Simulation summary

Within ωB97X-D3(BJ), gaseous In(CH2Ph)Cl2⁻ (doublet, anion of: (benzyl)dichloroindium) is found to have a ZPVE of 3.259 eV.